Calculated properties

The (111) surface of C15 HfW2 (space group Fd-3m) (ending in W over Hf and, on the other side, ending in Hf over 3 W) was studied in DFT (r2SCAN), where its mean specific surface energy equals 3.45 J/m² and its half the trace of the mean surface stress tensor (tensile positive) equals 1.7 N/m.